Task: estimate the hybrid DFT (HSE06) result for the (11-20) surface of 2H-BaNiO3 (P63/mmc) (5.6 Å film).
Answer: electron affinity 2.7 eV

Q: What does DFT (r2SCAN) give for AuNiPdZn3 (I4/mmm)?
A: The elastic Debye temperature is 288.7 K.

Task: estimate the DFT-LDA result for the (110) surface of Ba5Bi2O2 (C2/m) (10.3 Å film) (remark: doubtful: it includes the strain energy of another functional's geometry).
Answer: surface energy 0.5 J/m2

Task: estimate the DFT (r2SCAN) result for Al2Cu2PtRhTi2 (P-4m2).
Answer: density of states within about 0.4 eV of the Fermi level 0.522 states/eV per atom

Q: What does DFT (PBEsol) give for Re6SiTa2V3 (Amm2)?
A: The volume is 14 Å³/atom.

Q: What does DFT-LDA give for SeTe(100) surface (P212121) (9.5 Å thick film)?
A: The electron affinity is 4.8 eV.

Q: What does DFT (PBEsol) give for neutral V_As (site 3 of 5) in Al6As5Ga2Sb3 (Cm) (calculated in a cell of 32 atoms) (remark: doubtful)?
A: The net spin moment of the cell is 0.100 μB and the largest spin moment on one atom is 0.015 μB.

Task: estimate the r2SCAN+D3(BJ)-ATM+SOC result for Re_Mo in MoSiTi (Pnma) (on 1 of 8 sublattice sites).
Answer: density of states within about 0.4 eV of the Fermi level 0.517 states/eV per atom

Task: estimate the DFT (r2SCAN) result for a (100)-oriented film of BaBiCdF (film thickness ~9 Å, plane indexed on the ordered lattice).
Answer: calculated smallest direct gap 0.709 eV

Task: estimate the DFT (r2SCAN) result for CF2Sc2 MXene.
Answer: bulk modulus 70 GPa

Task: estimate the DFT (r2SCAN) result for P2W(110) surface (C2/m) (8.7 Å thick film).
Answer: mean distance to the nearest neighbour 2.370 Å, distance between the film's outermost nuclei 7.916 Å and shortest distance between two atoms 2.179 Å

Task: estimate the DFT (PBEsol) result for the (110) surface of ZrTiFe2 (P4/mmm) (4.3 Å film).
Answer: work function 3.9 eV

Q: What does SevenNet-l3i5 (machine-learned potential) give for neutral V_Ta in NbRuTa2 (Fm-3m) (32-atom supercell, referenced to the pure elements)?
A: The defect formation energy is 2.3 eV.

Q: What does hybrid DFT (HSE06) give for the (11-20) surface of Ir2CoZn (R3m) (4.0 Å film)?
A: The work function is 4.1 eV.

Q: What does HSEsol give for the (100) surface of Mg2CdSe2Te (Cmc21) (13.0 Å film)?
A: The calculated smallest direct gap is 2.991 eV.

Task: estimate the DFT (PBEsol) result for a neutral Ca vacancy in Ca2Pt3AgGe4 (P-4m2) (30-atom cell, from the pure elements).
Answer: defect formation energy 3.5 eV

Q: What does hybrid DFT (HSE06) give for Hf6NiSe2 (P-62m)?
A: The density of states within about 0.2 eV of the Fermi level is 0.399 states/eV per atom.

Task: estimate the HSE12s result for AlAsGaSb (Pmc21).
Answer: calculated smallest direct gap 0.935 eV

Task: estimate the HISS result for neutral Ag_Si in Ag2La2SiSn (P3m1) (calculated in a cell of 24 atoms) (remark: doubtful: the cells may differ in a second way, such as a distortion that only some of them made, so their differences needn't come from the stated change).
Answer: density of states within about 0.4 eV of the Fermi level 0.313 states/eV per atom

Task: estimate the TASK result for Ru_Ge in GeMg2O4 (I41/amd) (on 1 of 4 sublattice sites) (remark: doubtful).
Answer: calculated widest gap near the Fermi level 2.532 eV
When GeMg2O4 (spinel, Fd-3m) is measured, the optical gap is 5.1 eV (film, spectroscopic ellipsometry).

Q: What does hybrid DFT (HSE06) give for Sb_Ge in Ba4GeP (Fddd) (on 1 of 4 sublattice sites)?
A: The density of states within about 0.4 eV of the Fermi level is 0.473 states/eV per atom.

Q: What does hybrid DFT (HSE06) give for GeNbSc(001) surface (P4/nmm) (7.4 Å thick film)?
A: The density of states within about 0.2 eV of the Fermi level is 0.414 states/eV per atom.

Q: What does optB88-vdW give for HfS4Sn (Imma) (remark: doubtful: the gap is so narrow that the bands may be inverted)?
A: The mean electron mass is 0.17 m_e.

Task: estimate the EV93 result for Ag2Cu5(11-20) surface (R-3m) (6.7 Å thick film) (remark: doubtful).
Answer: density of states within about 0.2 eV of the Fermi level 0.331 states/eV per atom